GGA-PBEsol gives Cu₄Pt₅Pd (P2/m, no. 10) a formation enthalpy of -0.06 eV per atom. r2SCAN+SOC gives the (11-20) surface of Sc4Ag2ZnGa (R-3m) (4.7 Å film) a D(E) averaged from about 0.2 eV below to about 0.2 eV above EF of 1.047 states/eV per atom. GGA-PBEsol predicts that a neutral B interstitial in LaAg5 (F-43m) (24-atom cell, La-rich) has an E_f of 2.02 eV. DFT-LDA gives C16N8H48Br3Cl (P1) (remark: doubtful: it includes the strain energy of another functional's geometry) a formation enthalpy of -0.47 eV per atom. SOGGA gives Mn substituting for Mg in MgSc3S (Pm-3m) (1 in 8) (remark: doubtful) a D(E) averaged from about 0.4 eV below to about 0.4 eV above EF of 0.863 states/eV per atom. optB88-vdW predicts that Ni₂PdS₄ (I4₁/amd, no. 141) has a D(E) averaged from about 0.4 eV below to about 0.4 eV above EF of 0.556 states/eV per atom. rev-vdW-DF2 predicts that Ge₂BiSbS₂Te₃ (Cm, no. 8) has an average nearest-neighbor distance around Bi (CN = 3) of 2.915 Å and an average nearest-neighbor distance around Sb (CN = 3) of 2.832 Å. HSE06 hybrid DFT predicts that Se replacing O (2-fold site) in CaBa₃Ge₂O₈ (P-3m1, no. 164) (sublattice concentration 1/16) (remark: doubtful: two programs disagree under PBEsol) has a substitution energy E_sub of 2.84 eV. r2SCAN-L predicts that the neutral Zr vacancy in Pd₂ZrSb (P6₃/mmc, no. 194) (32-atom supercell, elemental reference states) (remark: doubtful: it includes the strain energy of another functional's geometry) has an E_f of 2.62 eV. SevenNet-l3i5 (machine-learned potential) predicts that Ca2CuFeO3S (P4/nmm) has a volume of 14.0 Å3/atom. r2SCAN+rVV10 gives the neutral Cr vacancy in TaZr₂CrC₄ (Cmmm, no. 65) (32-atom supercell, elemental reference states) (remark: doubtful: it includes the strain energy of another functional's geometry) an E_f of 4.95 eV. HSE06 hybrid DFT predicts that Zr replacing Ti in Al₅RuTi (P4/mmm, no. 123) (sublattice concentration 1/4) has a substitution energy E_sub of -0.61 eV. HSE06 hybrid DFT predicts that a NbTa₂(100) slab (I4/mmm, no. 139) (11.5 Å thick film) has a vacuum work function of 3.63 eV. optPBE-vdW predicts that a Ga₃Ni₂Co(101) slab (P4/mmm, no. 123) (10.7 Å thick film) has a vacuum work function of 4.49 eV. GGA-PBEsol predicts that a neutral H interstitial in TaRuRh2 (P4/mmm) (32-atom cell) has a D(E) averaged from about 0.4 eV below to about 0.4 eV above EF of 0.713 states/eV per atom. BEEF-vdW gives Mn replacing vanadium in cubic V₂FeO₄ (sublattice concentration 1/8) (remark: doubtful: it includes the strain energy of another functional's geometry) a substitution energy E_sub of 1.06 eV. HSE06 hybrid DFT gives LaY3In2 (Pmc21) a computed bandgap energy of 0.00 eV. MACE-MPA-0 (machine-learned potential) predicts that RhKCs₂Cl₆ (Fm-3m, no. 225) (remark: without LO-TO splitting) has a highest optical phonon frequency at Γ of 295 cm^-1. GGA-PBEsol gives Au₆MgBa₂Si (R-3m, no. 166) a volume of 23.8 Å3/atom. r2SCAN meta-GGA gives AlLaGe (P6₃/mmc, no. 194) an a-axis length of 4.279 Å and a c-axis length of 17.94 Å. HSE06 hybrid DFT predicts that the neutral As vacancy in Al₂GaAs₂Sb (Imm2, no. 44) (30-atom supercell, elemental reference states) (remark: doubtful: it includes the strain energy of another functional's geometry) has an E_f of 4.32 eV. r2SCAN+D3(BJ) gives Zn replacing Cu in CuAu-ordered AlCuSe₂ (P-4m2, no. 115) (sublattice concentration 1/8) (remark: doubtful) a substitution energy E_sub of 1.44 eV. HSE06 hybrid DFT predicts that As substituting for Au in B11 TiAu (P4/nmm) (1 in 16) has a D(E) averaged from about 0.4 eV below to about 0.4 eV above EF of 0.360 states/eV per atom. r2SCAN meta-GGA predicts that the (100) surface of Sr5Se4Te (I4/m) (19.9 Å film) has a specific surface energy of 0.55 J/m^2. HSE06 hybrid DFT predicts that Ag₈InTe₆ (P1, no. 1) (mid pair) (remark: doubtful: it includes the strain energy of another functional's geometry) has a defect pairing energy (negative when pairing is favourable) of -0.862 eV. r2SCAN+D3(BJ) gives Cd replacing vanadium in 1T-VSe₂ (P-3m1, no. 164) (sublattice concentration 1/9) a D(E) averaged from about 0.4 eV below to about 0.4 eV above EF of 0.506 states/eV per atom, a spin polarisation of the electronic states near the Fermi level of 52.19 % and a maximum site-projected spin moment of 1.432 μ_B. BLYP predicts that In replacing Zn in Zn₂Ru₂YC (P4/mmm, no. 123) (with 25% indium) has a D(E) averaged from about 0.4 eV below to about 0.4 eV above EF of 0.415 states/eV per atom. r2SCAN meta-GGA gives S replacing N (site 4 of 6) in Al₃Ga₂ScN₆ (P3m1, no. 156) (sublattice concentration 1/18) an a-axis length of 3.216 Å, a c-axis length of 15.84 Å, a mean distance between the dopant and its 4 nearest neighbours of 2.313 Å and a relative change in volume per atom of 3.949 %. HSE06 hybrid DFT predicts that a Ni₃Si₄(11-20) slab (R-3m, no. 166) (7.2 Å thick film) has a D(E) averaged from about 0.2 eV below to about 0.2 eV above EF of 0.302 states/eV per atom. HSE06 hybrid DFT predicts that the (11-20) surface of BaZrPd2Sb2 (P-3m1) (9.1 Å film) has a computed direct band gap of 0.320 eV. r2SCAN meta-GGA predicts that a neutral Cu vacancy (site 1 of 4) in RhPt2Cu8 (C2/m) (33-atom cell) has a D(E) averaged from about 0.4 eV below to about 0.4 eV above EF of 0.547 states/eV per atom. r2SCAN meta-GGA predicts that a V(001) slab (Pm-3n, no. 223) (4.1 Å thick film) has an average nearest-neighbor distance of 2.445 Å, a slab thickness between the outermost nuclei of 2.486 Å and a shortest nearest-neighbor distance of 2.320 Å.